DFT results

Q: What does GGA-PBEsol give for the band of the scissor of NH2 bonded to two Hf (one mode per cell) at the reacting site after the step N-H* + MoO2Cl2 → N-MoO2Cl* + HCl on amine-functionalized monoclinic HfO2(001) (3.8 bridging NH2 per nm², 3.8 bridging OH per nm²) (1.1 nm² per periodic cell) (remark: such values missed their lab check in r2SCAN+rVV10; the product may have lower forms)?
A: The harmonic frequency is 1493 cm⁻¹.